crystal	symmetry	case	functional	closest hafnium–antimony distance, charge state +1 [Å]	hafnium displacement from the lattice site in the +1 charge state [Å]
zinc-blende indium monoantimonide	F$\bar{4}$3m, cubic	Hf atom occupying an In lattice site	hybrid DFT (HSE06)	2.82	0.10